Calculations on Mg8PdPt2 (space group Immm) with DFT (r2SCAN) yield a mean Bader basin volume (Mg) of 6.9 Å³, a mean Bader basin volume (Pd) of 48.7 Å³ and a mean Bader basin volume (Pt) of 48.1 Å³.